gallium arsenide, As-Zn pair (As_Ga–Zn_Ga), charge state +1
functional: DFT-r2SCAN
As Bader charge (one atom, 1.4 Å from the defect center): -0.41 e
As Bader charge (one atom, 2.0 Å from the defect center): 0.07 e
mean Bader charge on the 2 As atoms in the lower-valued of 2 groups at 3.2 Å from the defect centre: -0.67 e
average Bader charge of 2 As atoms 3.2 Å from the defect center (higher-valued of 2 types at that distance): -0.43 e
average Bader charge of 4 Ga atoms 3.5 Å from the defect center: 0.66 e
As Bader charge (one atom, 4.2 Å from the defect center): -0.67 e

clean In0.5Ga0.5As(110) slab, surface As atom (bonded to Ga, and to O and Ru of the adsorbate; 1.5 Å above the adsorbate-free surface's top heavy atom) beside intact adsorbed RuO4, coverage = 0.69/nm2
functional: r2SCAN on r2SCAN+rVV10 geometries
remark: the alloy is an ordered stand-in; a bond of the surface opens
net Bader charge of the arsenic atom in the ground state: 0.34 e